Computed values

According to ωB97X-D3(BJ), gaseous ZnCl(O2CH) (name: chloro(formato)zinc) has a r(Zn-Cl) of 2.099 angstrom, a center–ligand internuclear distance R(Zn–O) of 2.031 angstrom, a θ(Cl–Zn–O) of 147 degrees and a ∠O–Zn–O of 65 degrees.